Computed values

When Ga₂Al₅N₇ in C2/m is calculated with SCAN+rVV10, the calculated electronic band gap is 3.66 eV.
When the neutral aluminum vacancy (site 3 of 3) in ordered Sc₀.₃₇₅Ga₀.₂₅Al₀.₃₇₅N in P3m1 (cell size N_atoms = 64) is calculated with hybrid DFT (HSE06), the calculated width of the largest electronic gap close to EF is 1.399 eV, the calculated electronic gap between occupied and empty levels is 0.523 eV, the net spin magnetization integrated over the cell is 3 Bohr magnetons and the maximum site-projected spin moment is 0.659 Bohr magnetons.
We ran PET-OMat-S (machine-learned potential) on ordered FeSi₁.₇₅Ge₀.₂₅ in Imm2 and found that its mean atomic volume is 15.1 Å³/atom.
We ran r²SCAN+SOC on a neutral zinc antisite on the hafnium site (next to 3 Hf, 1 Sc and 12 Zn) in ScHf₃Zn₈ in P3m1 (cell size N_atoms = 36) and found that its density of electronic states g(E) within roughly 0.4 eV on either side of the Fermi level is 0.714 states/eV per atom.
When the neutral bromine vacancy (site 1 of 3) in PbGe₂Br₆ in R3̄m (cell size N_atoms = 36) is calculated with r²SCANh, the calculated electronic gap between occupied and empty levels is 0.691 eV, the net spin magnetization integrated over the cell is 1 Bohr magnetons and the maximum site-projected spin moment is 0.139 Bohr magnetons.
We ran r²SCAN+rVV10 on the (001) pseudo-scheelite CsO₄I surface (film thickness 14.4 Å) and found that its specific surface energy is 0.20 J m-2.
When the (112̄0) ordered BaCd₀.₅Zn₀.₅OS surface in P3m1 (film thickness 4.1 Å) is calculated with r²SCAN+rVV10, the specific surface energy is 0.61 J m-2.
When a neutral S vacancy in MnIn2S2Se2 in C2 (35-atom cell) is calculated with DFT (r2SCAN), the mean radial shift ⟨Δr⟩ of the defect's first neighbours (negative if inward) is -0.145 Å and the largest displacement magnitude among host-lattice atoms is 0.560 Å.
When InGaTe₅ in Cmc2₁ is calculated with r²SCAN+D3(BJ), the mean atomic volume is 33.7 Å³/atom.
When the (101̄1) Sr₄In₂Ga surface in R3̄m (film thickness 4.8 Å) is calculated with hybrid DFT (HSE06) (remark: doubtful: it includes the strain energy of another functional's geometry), the specific surface energy is 0.60 J m-2.
We ran hybrid DFT (HSE06) on the (11-20) surface of CsHSe in R3m (11.2 Å film) and found that its CBM depth below vacuum is 1.27 eV.
We ran DFT (LDA) on Ge substituting for In in Au2In in Cmc21 (1 in 12) (remark: doubtful: it includes the strain energy of another functional's geometry) and found that its substitution energy is 1.37 eV.
We ran DFT (r2SCAN) on the (110) MgTaPt₂ surface in P4/mmm (film thickness 12.1 Å) and found that its specific surface energy is 2.06 J m-2.
We ran vdW-DF3-opt1 on the (101) Ti₄Ru₅Al surface in P4/mmm (film thickness 6.0 Å) (remark: doubtful: it includes the strain energy of another functional's geometry) and found that its specific surface energy is 3.15 J m-2.
When a cadmium substitutional on thallium in TlGeVCl₆ in P312 (25% Cd doping) is calculated with hybrid DFT (HSE06) (remark: doubtful: the cells may differ in a second way, such as a distortion that only some of them made, so their differences needn't come from the stated change), the calculated width of the largest electronic gap close to EF is 1.298 eV.
When P substituting for N in Ba2RhAgN in P4/mmm (1 in 6) is calculated with BEEF-vdW, the density of electronic states g(E) within roughly 0.4 eV on either side of the Fermi level is 0.446 states/eV per atom.